DFT results

the reaction BCl* → B* + Cl* on Mo(110) by rev-vdW-DF2 (remark: not checked against measurements) -> reaction energy (each species adsorbed separately) -0.71 eV